{"formula": "orthorhombic Ba2SrMgSi2", "sg": "Pmc2_1, no. 26", "xc": "optB88-vdW", "remark": "doubtful: it includes the strain energy of another functional's geometry", "energy of mixing from BaSrSi and BaMgSi in the Pnma structure [meV/atom]": 16.82}